Calculated properties

Compound  Space group  Method  Result
Pt3LiB  P-62m, No. 189  r2SCAN  elastic constant (C11) 283 GPa; elastic constant (C12) 150 GPa; elastic constant (C13) 124 GPa; elastic constant (C33) 405 GPa; elastic constant (C44) 26.4 GPa
antiperovskite CuFe3N  -  r2SCAN  volume 10.8 Å³ per atom
Al2InY6  Immm, No. 71  r2SCAN  mean Bader charge (Y) 1.11 e; mean Bader charge (In) -2.45 e; mean Bader charge (Al) -2.09 e
Ba3La4Te8  C2/m  r²SCAN+rVV10  mean Bader charge (Ba) 1.33 e; mean Bader charge (La) 1.67 e; mean Bader charge (Te) -1.33 e